Calculated properties

ordered GaP0.6As0.4 [R3m], (11-20) slab, slab thickness = 5.9 Å by PBEsol -> surface energy σ 0.83 J m⁻²